Computed values

[rev-vdW-DF2] bare rutile SnO₂(110), ordered monolayer of the sulfonic acid C18H38O3S (R-SO3H → RSO3* + H*, R = octadecyl, H* on a surface anion), 2-molecule cell, 4.66 molecules/nm² (remark: not checked against measurements; sensitive to the slab's thickness; not every molecule is bonded to the surface): ΔE_rxn per molecule (vs uncoated surface + gas, negative if favourable) = -3.54 eV, SAM formation energy per area vs the unfunctionalized surface and gas-phase precursor (favorable when negative) = -16.5 eV/nm²
[HSE06 on r2SCAN+rVV10 geometries] GaSe multilayer of 4 layers with stacking sequence AbbA, CaaC, AbbA, BaaB, site letters run upward through the stack, cations lowercase and anions uppercase (remark: not checked against measurements): calculated E_g = 2.1 eV
[r2SCAN with HSE06 band edges] InAl₃P₄ [P-43m, No. 215], point defect Fᵢ, ordered alloy, elemental reference states for all atomic chemical potentials (remark: a lower state may be missing; not checked against measurements): midgap formation energy = -2.70 eV, energetically most favorable charge state, Fermi level halfway between VBM and CBM = -1 e
[PBEsol] diamond-cubic Ge, (N(Ge)–N(Ge)) defect complex, charge state 0, D3d symmetry, experimental lattice parameters (remark: the cell may be too small): mean bond length d_N–Ge from the second N of the defect pair to its 3 nearest Ge atoms (64-atom host supercell, 1×1×1 k-mesh) = 1.934 angstrom, average distance between one of the two defect N atoms and 3 neighboring Ge atoms (64-site supercell, single k-point) = 1.934 angstrom
[PBEsol] W [Im-3m, No. 229], Ga_W at a ⟨100⟩-type edge dislocation, ⟨100⟩(011) slip system, dislocation line along ⟨011⟩, one defect every 8.9 Å along the dislocation: Ga nearest-neighbour distance in bulk = 2.76 angstrom, Lowdin charge of Ga, bulk = -0.80 e
[PBEsol] Mo(110)-(2×1)-O with O in threefold hollows at half-monolayer coverage, band of the bend of NH bonded to two Mo and N (the lower in wavenumber of 2 such; one mode per cell) at the reacting site after the step N2H4 → NHNH2* + H* (N2H4 dissociates at a bond to H), lateral cell size 1.1 nm² (remark: not checked against measurements; the product may have lower forms): infrared band strength per cell for out-of-plane polarisation = 0.0 km/mol
[r2SCAN+rVV10] Be-doped antipolar orthorhombic Pbca HfO₂ with 3.12% Be on the cation sites and 1.56% charge-compensating O vacancies on the O sites, in-plane lattice fixed to the polar phase's (111) plane at +2% biaxial strain, most stable orientation of this phase, one Hf₃₁BeO₆₃ special quasirandom structure (remark: not checked against measurements): energy above the polar Pca2_1 film = 4.3 meV per formula unit
[ωB97M-V//ωB97X-D3(BJ)] gaseous NbHEt4, name: tetraethylhydridoniobium (remark: not checked against measurements): IP_vert = 8.43 eV, first adiabatic ionization energy (cation relaxes to a rearranged structure) = 5.71 eV, vertical EA = 0.07 eV, adiabatic EA = 0.94 eV, anion vertical detachment energy = 1.31 eV
[DD-r2SCAN] 2H-AlN, point defect Nᵢ, total spin moment of 2 μB in the +1 charge state and 1 μB in the 0 charge state (remark: other motions may carry the capture; such barriers missed their lab check, and real ones can be far lower): nonradiative electron capture barrier in the Marcus approximation, charge state +1 before capture = 1.22 eV
[B3LYP-D4/C-PCM] the second transition state in the aqueous cleavage of the Si-H bond of Si-H on the dimer of a nine-atom cage cut from Si(100) and capped with H (a cluster model of silicon) by F⁻ with NH4⁺, 3 further explicit waters, etchant at 1 mol/L, its parts already together, associative path; at this point: Si-H breaks and H transfer: silicon–hydrogen separation along the bond to the leaving group = 2.521 angstrom, imaginary frequency magnitude = 1025 cm-1
[r2SCAN] (Zn, Hf) co-doped layered hexagonal AlN with 8.33% Zn and 8.33% Hf on the cation sites, layers held flat, Al₄₀Zn₄Hf₄N₄₈ SQS supercell, one configuration, coherent with wurtzite (0001) at 0% biaxial strain (remark: not checked against measurements): unit-cell parameter a = 3.166 angstrom, c lattice parameter = 4.544 angstrom
[r2SCAN+rVV10] Hf₀.₅Zr₀.₅O₂:Ba (Pca2₁, 3.12% cation-site substitution, 1.56% of O sites vacant for charge balance), (001)-oriented film at -2% epitaxial strain, biaxial, one Zr₁₆Hf₁₅BaO₆₃ special quasirandom structure, uniform switching through the t-phase (remark: not checked against measurements; the reversed state isn't stable): barrier toward the tetragonal phase = 60.3 meV per formula unit
[HSE06//r2SCAN+rVV10] Al₁ on bare anatase TiO₂(101) (remark: the same calculation in r2SCAN+rVV10 missed its lab check on barriers; the adatom is metastable, as it's lower once it enters or rearranges the surface; it lies within the top layers, so is no ordinary adatom; the program warned about an electronic state): adatom migration barrier for hopping in the most favorable direction = 0.939 eV, hopping barrier in the direction with the second-lowest diffusion barrier = 1.682 eV
[RPBE on r2SCAN geometries] NbN [P-6m2, No. 187], calcium diffusion via vacancies, Nb sublattice, paired with V_Nb, rich limits at the elemental references or the onset of spontaneous vacancy formation, other compounds not considered (remark: the same calculation in r2SCAN missed its lab check; a structure wasn't relaxed in its final electronic state; diffusion in real samples may be far faster): Q with thermal equilibrium vacancies (Nb-rich limit) = 5.25 eV, Q with thermal equilibrium vacancies (N-rich limit) = 3.34 eV
[PBEsol on r2SCAN+rVV10 geometries] slab model of the orthorhombic Pca21 HfO₂ (111) surface (free-standing, 6 cation layers), polar axis ∥ c, per 1×2 cell (90 Å²): 2 adsorbed OH⁻ (+P face), 2 adsorbed H⁺ (−P face), 1 Si_Hf (outermost cation layer, −P face) (remark: not checked against measurements): energy of solution of silicon from α-cristobalite, releasing monoclinic HfO₂ = 0.796 eV per Si
[PBEsol on HSE06 geometries] monoclinic ZrO2 [P21/c], F on O's site next to N on O's site, charge -1, spin 1/2, on the O site with 4 Zr at a mean 2.21 Å and the O site with 3 Zr at a mean 2.09 Å, about C1 symmetry, nucleus: Zr with 7 O at 2.05 to 2.30 Å, 3.3 Å from the atom with the most spin: site spin magnetisation (Voronoi-cell integration) = 0.070 electrons
[optB88-vdW//rev-vdW-DF2] SiH₃Cl(ads) → SiH₂Cl(ads) + H(ads) on NbSi₂(10-12) (Si termination, Cl precoverage 9.1 nm⁻²), simulation cell of 1.53 nm² in the surface plane (remark: the same calculation in rev-vdW-DF2 missed its lab check on clean surfaces' barriers; the surface itself rearranges; the layer rearranges into a lower form than its reference; an adsorbed state may be short-lived; the layer has a lower arrangement that the search missed; counts from the reactant's rearranged layer; the top may be too high, as its layer is in a higher form than the reactant's; the search may have missed a lower arrangement of the layer; may include a further rebuilding of the surface; the barrier may be far too high, as the top wasn't joined to the reactant; no saddle, as the path falls straight to the products): top of the proposed energy profile, referenced to the adsorbed reactant = 0.81 eV
[r2SCAN+rVV10] polar orthorhombic (Pca21) Hf₀.₅Zr₀.₅O₂, (011) film, +3% biaxial strain, Hf₁₆Zr₁₆O₆₄ SQS cell, homogeneous polarization switching with polar and spacer layers interchanged (remark: this method missed its lab check; real films switch at far lower fields): intrinsic E_c from the steepest slope of the path (forward) = 10.5 MV/cm, intrinsic E_c from the steepest slope of the path (backward) = 8.5 MV/cm
[r2SCAN+rVV10] CH₄ adsorption complex on graphite(0001), associative (non-dissociative) adsorption at 0.77 nm⁻²: nearest nonbonded approach of adsorbate C to surface C = 3.33 angstrom, largest change in C-H bond length on adsorption = 0.002 angstrom
[HSE06] α-Al₂O₃, (Hᵢ–Hf(Al)) defect complex, charge +1, spin 1/2, about C1 symmetry, nucleus: O with 1 H at 1.78 Å and 4 Al at 1.89 to 2.01 Å, 1.78 Å from the atom with the most spin (remark: this charge is never the stable one): oxygen-17 hyperfine interaction tensor eigenvalue closest to zero = -38.0 MHz, principal component of A(¹⁷O) with the second-largest magnitude = -38.2 MHz, ¹⁷O principal hyperfine coupling constant (largest in magnitude) = -94.6 MHz, A_iso^core(¹⁷O) = 14.9 MHz
[PBE0-D3(BJ) on r2SCAN+rVV10 geometries] hydrogenated amorphous silicon, with 10% H (modelled as H12Si108), reaction Si-Si + HBr → Si-Br + H-Si of one molecule with one Si-Si bond, at one 2.43 Å bond picked for a low transition state, with the attacked Si bonded to 4 Si, and the leaving Si to 4 Si at angles of 94°, 104° and 126° to the bond (remark: not checked against measurements; a learned potential made the glass; some cells of the glass have a lower form): pre-reaction complex (PRC) formation energy from the free gas molecule and the empty glass host = -0.53 eV
[LDA] anatase TiO₂ co-doped with 2 In and 1 Mo on Ti sites per 16 formula units, lowest-energy arrangement identified, zero stress, space group P-4m2, ideal anatase setting with a ≤ b, monodomain, clamped (constant-strain) response at 0 K (remark: the same calculation in r2SCAN+rVV10 missed its lab check; functionals disagree on whether it's polar): large-signal permittivity along b over ±1 MV/cm = 67.9, induced polarization ΔP along b at E = 1 MV/cm = 5.93 μC/cm², stored energy density U under an electric field of 1 MV/cm along b = 2.36 J/cm³
[r2SCAN on HSE06 geometries] β-Si3N4 [P63/m], Tc on Si's site, charge 0, spin 1/2, about Cs symmetry, nucleus: N with 2 Si at 1.70 to 1.71 Å and 1 Tc at 1.90 Å, 1.9 Å from the atom with the most spin, mean of 2 alike: quadrupolar coupling constant C_Q for nitrogen-14 = -1.45 MHz, site spin magnetisation (Voronoi-cell integration) = 0.097 electrons
[rev-vdW-DF2] α-cristobalite SiO₂(101) surface with 4.9 single silanol groups per nm², band of the C-C stretch of CH bonded to two C and Hf (the lower in wavenumber of 2 such; one mode per cell) at the reacting site after the step O-Hf(C5H5)(NMe2)(OH)* + H2O → O-Hf(C5H5)(OH)2* + HNMe2 (earlier: HfCp(NMe2)3 binds at O-H and loses NMe2 as HNMe2, then H2O replaces the grafted group's NMe2 with OH, releasing HNMe2), lateral cell size 1.6 nm² (remark: such values missed their lab check in r2SCAN+rVV10; the product may have lower forms): ω_harm = 1121 cm-1